DFT results

Calculations on Mn2PdAu3 [Cmmm, no. 65] with PBEsol+DMFT yield a largest lasting moment of a d shell in the paramagnet of 3.976 μB and a largest instantaneous moment of a d shell of 4.050 μB.
With PBEsol+DMFT, we obtain for RuAl2 [I4/mmm, no. 139] a largest lasting moment of a d shell in the paramagnet of 0.053 μB and a largest instantaneous moment of a d shell of 1.383 μB.
Calculations on Nb substituting for V (15-fold site) in V5Si3 [P63/mcm] (1 in 20) with PBEsol+DMFT yield a largest lasting moment of a d shell in the paramagnet of 0.412 μB and a largest instantaneous moment of a d shell of 1.951 μB.
With PBEsol+DMFT, we obtain for a film, in (11-20) orientation, of MnCuGa (approximately 8 Å thick, with Ni on the outermost Cu sites) a largest lasting moment of a d shell in the paramagnet of 3.592 μB and a largest instantaneous moment of a d shell of 3.727 μB.
With PBEsol+DMFT, we obtain for a film, in (010) orientation, of LaRu2B2 (approximately 9 Å thick, with Y on the outermost La sites) a largest lasting moment of a d shell in the paramagnet of 0.134 μB, a largest instantaneous moment of a d shell of 1.515 μB and a mass enhancement of the quasiparticles of 1.127.
Calculations on P substituting for Te (site 2 of 3) in PtPd3Te8 [C2/m] (1 in 24) with PBEsol+DMFT yield a largest lasting moment of a d shell in the paramagnet of 0.037 μB and a largest instantaneous moment of a d shell of 0.826 μB.
With PBEsol+DMFT, we obtain for NbCrN [P4/nmm, no. 129] a largest lasting moment of a d shell in the paramagnet of 0.087 μB and a largest instantaneous moment of a d shell of 1.915 μB.
With PBEsol+DMFT, we obtain for a neutral Fe-on-Cr antisite (FeCr) in Ta2CrFe3 [R-3m, no. 166] (24-atom simulation cell) a largest lasting moment of a d shell in the paramagnet of 0.775 μB and a largest instantaneous moment of a d shell of 2.082 μB.
With PBEsol+DMFT, we obtain for the (110) face of Gd3CuO6 [P-1, no. 2] (5.9 Å thick film) a largest lasting moment of a d shell in the paramagnet of 0.024 μB and a largest instantaneous moment of a d shell of 0.810 μB.
Calculations on the neutral H interstitial (H_i) in VCo8 [I4/mmm, no. 139] (27-atom simulation cell) with PBEsol+DMFT yield a largest lasting moment of a d shell in the paramagnet of 0.576 μB and a largest instantaneous moment of a d shell of 1.887 μB.
With PBEsol+DMFT, we obtain for Co3Ni2Ag [P-6m2] a largest lasting moment of a d shell in the paramagnet of 0.845 μB, a largest instantaneous moment of a d shell of 1.629 μB and a mass enhancement of the quasiparticles of 2.275.
With PBEsol+DMFT, we obtain for MoRu4Al3 [P4/mmm, no. 123] a largest lasting moment of a d shell in the paramagnet of 0.049 μB and a largest instantaneous moment of a d shell of 1.697 μB.
With PBEsol+DMFT, we obtain for the (100) face of CsCo2S2 [I4/mmm, no. 139] (7.4 Å thick film) a largest lasting moment of a d shell in the paramagnet of 0.542 μB, a largest instantaneous moment of a d shell of 1.516 μB and a mass enhancement of the quasiparticles of 1.619.
With PBEsol+DMFT, we obtain for Mn substituting for Fe (MnFe) in Ru4FeAl3 [P4/mmm, no. 123] (1 out of 4) a largest lasting moment of a d shell in the paramagnet of 2.701 μB and a largest instantaneous moment of a d shell of 3.066 μB.
Calculations on a W substitutional (WNi) in nickel [Fm-3m, no. 225] (dopant: W, 12.5%) with PBEsol+DMFT yield a largest lasting moment of a d shell in the paramagnet of 0.454 μB and a largest instantaneous moment of a d shell of 1.036 μB.
Calculations on the (010) face of LaYFe2CGe2 [Cm, no. 8] (6.0 Å thick film) with PBEsol+DMFT yield a largest lasting moment of a d shell in the paramagnet of 1.002 μB, a largest instantaneous moment of a d shell of 1.950 μB and a mass enhancement of the quasiparticles of 1.737.
With PBEsol+DMFT, we obtain for Nb substituting for Pt (NbPt) (site 5 of 5) in ordered PtSe1.8Te0.2 [P1, no. 1] (1 out of 10) a largest lasting moment of a d shell in the paramagnet of 0.136 μB and a largest instantaneous moment of a d shell of 1.709 μB.
With PBEsol+DMFT, we obtain for the (100) face of BaPd2InGe [P4/nmm, no. 129] (6.7 Å thick film) a largest lasting moment of a d shell in the paramagnet of 0.017 μB, a largest instantaneous moment of a d shell of 0.700 μB and a mass enhancement of the quasiparticles of 1.007.
With PBEsol+DMFT, we obtain for HfV [Pm-3m] a largest lasting moment of a d shell in the paramagnet of 2.373 μB and a largest instantaneous moment of a d shell of 2.800 μB.
Calculations on a neutral Ru-on-Ta antisite (RuTa) in TaRuNi4 [F-43m, no. 216] (24-atom simulation cell) with PBEsol+DMFT yield a largest lasting moment of a d shell in the paramagnet of 0.290 μB and a largest instantaneous moment of a d shell of 1.596 μB.
With PBEsol+DMFT, we obtain for YMoO3 [Pnma, no. 62] (remark: not the ground state) a largest lasting moment of a d shell in the paramagnet of 2.644 μB and a largest instantaneous moment of a d shell of 2.843 μB.
With PBEsol+DMFT, we obtain for Be substituting for Si (BeSi) in Co3Si [P63/mmc, no. 194] (1 out of 6) a largest lasting moment of a d shell in the paramagnet of 0.412 μB and a largest instantaneous moment of a d shell of 1.477 μB.
With PBEsol+DMFT, we obtain for FePtNi2 [P4/mmm, no. 123] a largest lasting moment of a d shell in the paramagnet of 2.699 μB and a largest instantaneous moment of a d shell of 2.881 μB.
Calculations on Ru2CoNi [P-6m2, no. 187] with PBEsol+DMFT yield a largest lasting moment of a d shell in the paramagnet of 0.430 μB, a largest instantaneous moment of a d shell of 1.581 μB and a mass enhancement of the quasiparticles of 1.534.
With PBEsol+DMFT, we obtain for Co substituting for Rh (CoRh) in Ir3Rh2 [I4/mmm, no. 139] (1 out of 10) a largest lasting moment of a d shell in the paramagnet of 0.695 μB and a largest instantaneous moment of a d shell of 1.636 μB.
With PBEsol+DMFT, we obtain for a neutral Sc-on-Co antisite in ScRh2CoB [P4/mmm] (30-atom cell) a largest lasting moment of a d shell in the paramagnet of 0.622 μB and a largest instantaneous moment of a d shell of 1.445 μB.
Calculations on the (001) surface of FeZn2 [Cmcm] (10.5 Å film) with PBEsol+DMFT yield a largest lasting moment of a d shell in the paramagnet of 2.287 μB and a largest instantaneous moment of a d shell of 2.565 μB.
With PBEsol+DMFT, we obtain for the (0001) surface of Ir2Rh [P-3m1] (6.6 Å film) a largest lasting moment of a d shell in the paramagnet of 0.128 μB, a largest instantaneous moment of a d shell of 1.273 μB and a mass enhancement of the quasiparticles of 1.068.
With PBEsol+DMFT, we obtain for Mg3HfCo8 [P3m1] a largest lasting moment of a d shell in the paramagnet of 0.530 μB and a largest instantaneous moment of a d shell of 1.503 μB.
With PBEsol+DMFT, we obtain for SrRu2O6 [P-31m, no. 162] a largest lasting moment of a d shell in the paramagnet of 0.834 μB and a largest instantaneous moment of a d shell of 1.869 μB.
With PBEsol+DMFT, we obtain for TiTaCo4Ni2 [Pmm2, no. 25] a largest lasting moment of a d shell in the paramagnet of 0.348 μB, a largest instantaneous moment of a d shell of 1.605 μB and a mass enhancement of the quasiparticles of 1.539.
Calculations on BaTaRhO6 [P312, no. 149] with PBEsol+DMFT yield a largest lasting moment of a d shell in the paramagnet of 1.368 μB and a largest instantaneous moment of a d shell of 1.865 μB.